Task: estimate the ωB97M-V/SMD//B3LYP-D4 result for the aqueous oxidation of the Si-Si bond of Si(OH)3-SiH3 (a cluster model of silicon) by HO2⁻ (1 further explicit water, etchant at 1 mol/L, multistep oxidation) (remark: this method missed its lab check; with so few waters the separated reactants lie too high, so the etchant seems too reactive).
Answer: gas-phase electronic contribution to ΔG‡ at 25 °C 38.1 kJ/mol, continuum solvation contribution to ΔG‡ at 25 °C -7.4 kJ/mol, ZPE part of the Gibbs barrier (25 °C) -4.7 kJ/mol, thermal contribution to the activation enthalpy (excluding zero-point energy) at 25 °C -1.1 kJ/mol and -TΔS term in the Gibbs free energy barrier at 25 °C 3.8 kJ/mol

Q: What does ωB97M-V/SMD//B3LYP-D4 give for water attack on cluster-modeled Al2O3 (Al(OH)2(H2O)-OAl(OH)2(H2O)) with Al-O bond rupture in aqueous solution (3 further explicit waters, in pure water, hydrolysis) (remark: this method missed its lab check; the metal has fewer neighbors than in many solids, so may react far more easily than its film; the metal may hold too few waters; ωB97M-V's barriers on metals are below measured ones; forms with a further bridge, which can be much lower, were left out)?
A: The gas-phase electronic contribution to ΔG‡ at 25 °C is 49.7 kJ/mol, the continuum solvation contribution to ΔG‡ at 25 °C is -3.4 kJ/mol, the ZPE part of the Gibbs barrier (25 °C) is -9.2 kJ/mol, the thermal contribution to the activation enthalpy (excluding zero-point energy) at 25 °C is -0.9 kJ/mol and the -TΔS term in the Gibbs free energy barrier at 25 °C is 0.5 kJ/mol.

Q: What does ωB97M-V/SMD//B3LYP-D4 give for acid hydrolysis of the Si–N bond in the silicon nitride cluster model Si(NHSiH3)3-NH2 by H3O⁺ in aqueous solution (3 further explicit waters, etchant at 1 mol/L, associative path) (remark: this method missed its lab check; ωB97M-V's Si-N barriers are far below those from measured etch rates)?
A: The gas-phase electronic contribution to ΔG‡ at 25 °C is 16.9 kJ/mol, the continuum solvation contribution to ΔG‡ at 25 °C is 14.0 kJ/mol, the ZPE part of the Gibbs barrier (25 °C) is -3.5 kJ/mol, the thermal contribution to the activation enthalpy (excluding zero-point energy) at 25 °C is -3.3 kJ/mol and the -TΔS term in the Gibbs free energy barrier at 25 °C is 6.6 kJ/mol.

Q: What does ωB97M-V/SMD//B3LYP-D4 give for the aqueous reaction between the OH⁻ anion and SiH3-Cl that breaks the Si–Cl bond (3 further explicit waters, etchant at 1 mol/L, direct path with no adduct) (remark: this method missed its lab check; rough, as its top isn't a saddle)?
A: The gas-phase electronic contribution to ΔG‡ at 25 °C is -23.7 kJ/mol, the continuum solvation contribution to ΔG‡ at 25 °C is 9.5 kJ/mol, the ZPE part of the Gibbs barrier (25 °C) is 5.1 kJ/mol, the thermal contribution to the activation enthalpy (excluding zero-point energy) at 25 °C is 3.3 kJ/mol and the -TΔS term in the Gibbs free energy barrier at 25 °C is 38.8 kJ/mol.